| formula | space group | case | method | density of states within about 0.4 eV of the Fermi level [states/eV per atom] |
|---|---|---|---|---|
| Zr<sub>5</sub>Ge<sub>3</sub>N | P6<sub>3</sub>/mcm | P<sub>N</sub> center, site fraction 1/4 | DFT-HSE06 | 0.340 |